compound & case & method & remark & Hf 4f7/2 binding energy shift relative to the substrate peak [eV] & initial-state term of ΔE$_B$(Hf 4f7/2) relative to the substrate line [eV] & ΔBE_final(Hf 4f7/2) vs. substrate peak [eV] \\
\hline
bare monoclinic HfO2(001) & surface Hf atom (bonded to 6 O, and to C of the adsorbate; 1.1 Å below the adsorbate-free surface's top heavy atom) beside reacted AlMe2(OiPr) (split into C4H10AlO (on Hf and O) and CH3 (on Hf)), coverage 0.95 per nm² & r2SCAN ΔSCF on r2SCAN+rVV10 geometries & its lab check passed, but had no case like this; the surface is metastable, as it has a lower form; other products may be lower; less sure for a transition metal in a compound & -0.11 & -0.14 & 0.03 \\